DFT results

We ran PBEsol on SrCd2CO (P3m1, trigonal) (with the lattice vectors of SrZn2CO) and found that its mean NN distance is 2.283 Å and its mean distance between the Cd site and its first-shell neighbors is 2.190 Å.
When Cd6HgTe7 (R3m, rhombohedral) (under uniaxial strain of +3% in the [0001] direction, other dimensions fixed) is calculated with PBE, the mean NN distance is 2.895 Å, the shortest Te–neighbor distance in the first coordination shell is 2.892 Å and the largest Te–ligand distance in the first coordination shell is 2.929 Å.